Computed values

ZrGeSeTe3 [No. 36], 2D slab, 2L by r2SCAN+D3(BJ) → ionization potential 4.94 eV
chromium titanium tantalum carbide (CrTiTaC3) [No. 8] by DFT (PBEsol) → a-axis lattice constant 15.36 Å, unit-cell edge length b 3.070 Å, c-axis length 5.268 Å
Mn2AgSnSe4 [I-42m], neutral Mn vacancy, 32-atom cell, from the pure elements by PET-OMat-S (machine-learned potential) → E_f 0.51 eV
Si4CGe3 [No. 115] by LAK → DOS within ~0.4 eV of EF 0.039 states/eV per atom